DFT results

| formula | case | method | remark | result |
|---|---|---|---|---|
| V_O with 2 added H near the a-HfO<sub>2</sub>/a-In<sub>2</sub>O<sub>3</sub> interface | 6.5 Å into the amorphous In2O3 from interface 1 | HSE06 | one site in one model; a lower structure may be missing; the passivant doesn't stay bonded at the defect; a nearby site is lower; a lower state of another sort isn't counted; includes a wider rearrangement of the stack; an unsure charge correction; not checked against measurements | E<sub>bind</sub>(2 H) referenced to free atoms, positive for binding, at E<sub>F</sub> = E<sub>V</sub> of a-In<sub>2</sub>O<sub>3</sub> 11.88 eV; E<sub>B</sub> (positive = exothermic binding) from 2 atomic H, midgap E<sub>F</sub> in a-In<sub>2</sub>O<sub>3</sub> 9.85 eV; binding energy of 2 H relative to free atoms (positive = bound), with the Fermi level at the conduction band minimum of amorphous In<sub>2</sub>O<sub>3</sub> 7.81 eV |
| an O vacancy with added 2 H near the interface of amorphous SiO2 on amorphous InGaZnO4 (model 2) | 1.7 Å into the amorphous SiO2 from interface 1 | HSE06 | one site in one model; not checked against measurements | total detachment energy of 2 H to free atoms at unchanged charge state 0 6.24 eV; binding energy of 2 H relative to free atoms (positive = bound), with the Fermi level at the conduction band minimum of amorphous InGaZnO<sub>4</sub> 6.24 eV |
| V_O with 2 added H near the a-HfO<sub>2</sub>/a-InGa<sub>3</sub>Zn<sub>2</sub>O<sub>8</sub> interface | 0.2 Å into the amorphous HfO2 from interface 1 | HISS | one site in one model; not checked against measurements | total detachment energy of 2 H to free atoms at unchanged charge state 0 4.31 eV |
| V_O with 2 added H near the a-Al<sub>2</sub>O<sub>3</sub>/a-InGaZn<sub>4</sub>O<sub>7</sub> interface | 0.4 Å into the amorphous Al2O3 from interface 2 | HSE06 | one site in one model; not checked against measurements | total detachment energy of 2 H to free atoms at unchanged charge state +1 3.93 eV |
| an O vacancy with added 2 H near the interface of Al2O3 on Si(001) | 0.2 Å into the amorphous Al2O3 from interface 1, the upper (001) face of Si against Al2O3 | HISS | one site in one model; not checked against measurements | total detachment energy of 2 H to free atoms at unchanged charge state 0 4.99 eV; binding energy (positive if bound) relative to 2 free H atoms (Fermi level at mid-gap of Si) 4.99 eV; binding energy (positive if bound) relative to 2 free H atoms (Fermi level at the CBM of Si) 4.99 eV |
| O vacancy with added 2 H near the interface of nitrided SiO2 on the polar faces of 4H-SiC | 0.9 Å into the amorphous SiO2 from interface 1, the Si face, (0001), of 4H-SiC against nitrided SiO2 | r2SCAN | one site in one model; not checked against measurements | total detachment energy of 2 H to free atoms at unchanged charge state +2 6.64 eV; total detachment energy of 2 H to free atoms at unchanged charge state +1 5.55 eV; total detachment energy of 2 H to free atoms at unchanged charge state 0 5.93 eV; binding energy (positive if bound) relative to 2 free H atoms (Fermi level at the VBM of 4H-SiC) 6.39 eV; binding energy (positive if bound) relative to 2 free H atoms (Fermi level at mid-gap of 4H-SiC) 5.93 eV; binding energy (positive if bound) relative to 2 free H atoms (Fermi level at the CBM of 4H-SiC) 5.93 eV |
| an O vacancy with added 2 H near the interface of amorphous Al2O3 on amorphous InGaZnO4 | 2.0 Å into the amorphous Al2O3 from interface 2 | HSE06 | one site in one model; a lower structure may be missing; not checked against measurements | total detachment energy of 2 H to free atoms at unchanged charge state +2 4.76 eV |
| V_O with 2 added H near the a-HfO<sub>2</sub>/a-InGaZn<sub>4</sub>O<sub>7</sub> interface | 1.0 Å into the amorphous HfO2 from interface 1 | r2SCAN | one site in one model; the defect moves or rebonds away from this site; a lower structure may be missing; the passivant doesn't stay bonded at the defect; its depth differs with its charge; not checked against measurements | E<sub>bind</sub>(2 H) referenced to free atoms, positive for binding, at E<sub>F</sub> = E<sub>V</sub> of a-InGaZn<sub>4</sub>O<sub>7</sub> 8.47 eV; E<sub>B</sub> (positive = exothermic binding) from 2 atomic H, midgap E<sub>F</sub> in a-InGaZn<sub>4</sub>O<sub>7</sub> 7.14 eV; binding energy of 2 H relative to free atoms (positive = bound), with the Fermi level at the conduction band minimum of amorphous InGaZn<sub>4</sub>O<sub>7</sub> 5.82 eV |
| vacant O site with 2 hydrogen atoms introduced, located close to where amorphous Al<sub>2</sub>O<sub>3</sub> meets the (001) face of bixbyite In<sub>2</sub>O<sub>3</sub> | 0.1 Å into the amorphous Al2O3 from interface 1 | HISS | one site in one model; a nearby site is lower; a lower state of another sort isn't counted; a lower structure may be missing; the passivant doesn't stay bonded at the defect; the defect moves or rebonds away from this site; includes a wider rearrangement of the stack; an unsure charge correction; not checked against measurements | binding energy (positive if bound) relative to 2 free H atoms (Fermi level at the VBM of bixbyite In2O3) 12.58 eV; binding energy (positive if bound) relative to 2 free H atoms (Fermi level at mid-gap of bixbyite In2O3) 9.03 eV |
| V_O with 2 added H near the a-Al<sub>2</sub>O<sub>3</sub>/a-SiO<sub>2</sub> interface | 2.1 Å into the amorphous Al2O3 from interface 1 | HISS | one site in one model; an unsure charge correction; a lower structure may be missing; not checked against measurements | total detachment energy of 2 H to free atoms at unchanged charge state +2 4.15 eV; E<sub>B</sub> (positive = exothermic binding) from 2 atomic H, midgap E<sub>F</sub> in a-Al<sub>2</sub>O<sub>3</sub> 4.15 eV |
| V_O with 2 added H near the a-Al<sub>2</sub>O<sub>3</sub>/a-InGa<sub>3</sub>Zn<sub>2</sub>O<sub>8</sub> interface | 4.9 Å into the amorphous InGa3Zn2O8 from interface 1 | r2SCAN | one site in one model; a lower structure may be missing; the passivant doesn't stay bonded at the defect; not checked against measurements | total detachment energy of 2 H to free atoms at unchanged charge state +2 5.44 eV |
| V_In with 2 added H near the a-HfO<sub>2</sub>/a-In<sub>3</sub>GaZn<sub>2</sub>O<sub>8</sub> interface | 3.2 Å into the amorphous In3GaZn2O8 from interface 1 | r2SCAN | one site in one model; includes a wider rearrangement of the stack; a broken-symmetry spin state; not checked against measurements | total detachment energy of 2 H to free atoms at unchanged charge state +2 8.62 eV |